Calculated properties

yttrium(III) oxide (Ia-3), C-type structure, [100] shear on the (011) plane, all other stress components zero
functional: r²SCAN
d(Y–O) of the most stretched bond at shear strain γ = 0%: 2.336 Å
d(Y–O) of the most stretched bond at shear strain γ = 1.4%: 2.347 Å
d(Y–O) of the most stretched bond at shear strain γ = 3.5%: 2.364 Å
d(Y–O) of the most stretched bond at shear strain γ = 7%: 2.398 Å
d(Y–O) of the most stretched bond at shear strain γ = 10.5%: 2.439 Å
d(Y–O) of the most stretched bond at shear strain γ = 14%: 2.487 Å